Computed values

ordered Si0.5Ge0.5 [R3m], Vac_{Si}[0] defect (site 5 of 8), 48-atom cell, Si-rich by GGA-PBEsol (remark: doubtful) -> ΔE_f 2.48 eV
Yb4Bi3 [I-43d], neutral Yb vacancy, 28-atom cell, Yb-rich by GGA-PBEsol -> ΔE_f 2.36 eV
BeCd2Te8Zn5 [R3m], Vac_{Te}[0] defect (site 3 of 8), 48-atom cell, from the pure elements by HSE -> ΔE_f 3.05 eV
BaY2O4 [Cmcm], neutral O vacancy (next to 3 Y), 28-atom cell, from the pure elements by SevenNet-0 (machine-learned potential) -> ΔE_f 6.32 eV
Ba3Sr3Ca8 [P-1], neutral Ba-on-Ca antisite (next to 4 Ba, 6 Ca and 2 Sr), 28-atom cell, from the pure elements by r²SCAN -> ΔE_f 0.10 eV
Hf5Zn [P4/mmm], Hf_{i}[0] defect, 24-atom cell, Zn-rich by HSE (remark: doubtful: it includes the strain energy of another functional's geometry) -> ΔE_f 5.19 eV
GaSSe [P1], Vac_{Se}[0] defect (2-fold site), 36-atom cell, from the pure elements by r²SCAN -> ΔE_f 0.75 eV
AlLa14Y [P4/mmm], Vac_{La}[0] defect (site 3 of 5), 32-atom cell, from the pure elements by GGA-PBEsol -> ΔE_f 1.53 eV